Al2InN3 (space group Imm2, orthorhombic) by r²SCAN -> maximum first-shell Al–neighbour separation r_max 1.916 Å
La2Fe2Al2C (space group C2/m), +0.8% biaxial strain in the (001) plane by r²SCAN -> maximum first-shell Al–neighbour separation r_max 2.403 Å, out-of-plane strain ε_⊥ for the (001) orientation -0.425 %
aluminium orthophosphate (space group P21, monoclinic), +1.2% (001) biaxial strain by HSE -> maximum first-shell Al–neighbour separation r_max 1.736 Å, out-of-plane strain ε_⊥ for the (001) orientation -0.360 %
Al2NP (space group Pmc21), -2% biaxial strain in the (010) plane by r²SCAN -> maximum first-shell Al–neighbour separation r_max 1.958 Å, out-of-plane strain ε_⊥ for the (010) orientation 1.523 %
AlBNP (space group Pmm2, orthorhombic), -3% (010) biaxial strain by r²SCAN -> maximum first-shell Al–neighbour separation r_max 1.908 Å, out-of-plane strain ε_⊥ for the (010) orientation 3.053 %
ordered AlAs0.6Sb0.4 (space group Imm2, orthorhombic), +3% (001) biaxial strain by r²SCAN -> maximum first-shell Al–neighbour separation r_max 2.702 Å, out-of-plane strain ε_⊥ for the (001) orientation -2.960 %
ordered Sc0.25Ga0.25Al0.5N (space group Cmmm, orthorhombic), under uniaxial strain of -0.75% in the [100] direction by HSE -> maximum first-shell Al–neighbour separation r_max 2.108 Å, average Poisson strain 0.164 %
Al2InP3 (space group Imm2, orthorhombic), P = 2 GPa by r²SCAN -> maximum first-shell Al–neighbour separation r_max 2.366 Å, volume change -2.263 %
Al2Ru (space group Fddd, orthorhombic), under uniaxial strain of -1.5% in the [010] direction by HSE -> maximum first-shell Al–neighbour separation r_max 2.709 Å, average Poisson strain 0.251 %
AlGa5N6 (space group Cmmm, orthorhombic), -1% (001) biaxial strain by r²SCAN -> maximum first-shell Al–neighbour separation r_max 2.115 Å, out-of-plane strain ε_⊥ for the (001) orientation 0.997 %
ordered AgAlSe1.5Te0.5 (space group C2, monoclinic), -1% (001) biaxial strain by r²SCAN -> maximum first-shell Al–neighbour separation r_max 2.606 Å, out-of-plane strain ε_⊥ for the (001) orientation 1.126 %
SrAl4O7 (space group C2/c), +1% uniaxial strain along [010] by r²SCAN -> maximum first-shell Al–neighbour separation r_max 1.810 Å, average Poisson strain -0.249 %